First-principles data

An In atom (bonded to 6 O; 2.62 Å from the defect) at interstitial H (charge +1; as a hydroxyl; nearest metals In at 2.6 Å, Ga at 2.6 Å, In at 3.0 Å, Ga at 3.0 Å and Zn at 3.5 Å) in low-density a-InGaZnO4 (ρ = 5.53 g/cm³) was studied in r2SCAN meta-GGA (remark: not checked against measurements; a learned potential made the glass; includes a lasting rearrangement of the glass; without the cell's charged background, about 0.2 eV higher per unit of positive charge; with the core hole its sign may differ), where its In 1s binding energy shift in the initial-state approximation, relative to the In mean in the pristine film equals -0.16 eV and its In 1s binding energy shift without final-state effects, relative to the same atom in the absence of the defect equals -0.21 eV.